First-principles data

At the r2SCAN+rVV10 level, La2Pd2O5(110) (P42/m) with a LaCrO3(110) (Pnma) overlayer shows a separation work of 1.71 J m-2, a shortest interfacial contact distance of 2.35 Å and an interface dipole of 0.65 eV.